Calculated properties

When MnNi3Al2 (space group P4/mmm) is calculated with LDA, the magnetic moment is 0.68 μB per atom.